According to SCAN, Hf4S5Te3 (space group Pm) (under uniaxial strain of +0.8% in the [100] direction) has a near-Fermi-level density of states (DOS, window half-width ≈ 0.4 eV) of 0.129 states/eV per atom.

According to PBEsol+D3(BJ), Zn2BeSTe2 (space group P63mc) has an elastic Debye temperature θD of 282.0 K.

According to PET-OMat-S (machine-learned potential), Hg3Cd3S2Se4 (space group P3m1) has a compression modulus of 45 GPa.

At the WC level, C15 Cr2Nb (space group Fd-3m) (under uniaxial strain of -1.2% in the [110] direction) shows a near-Fermi-level density of states (DOS, window half-width ≈ 0.2 eV) of 1.168 states/eV per atom.